Simulation summary

We ran r2SCAN on Ge2 Sb2 Se2 Te3 (space group Cm, no. 8) (ε_[100] = +1.5%, uniaxial) and found that its lattice parameter a is 13.72 Å, its length of lattice vector b is 5.909 Å, its lattice constant c is 9.719 Å, its ρ_calc is 5.559 g/cc, its average distance from each atom to its closest neighbor is 2.710 Å and its minimum distance from Sb to its nearest neighbors is 2.713 Å.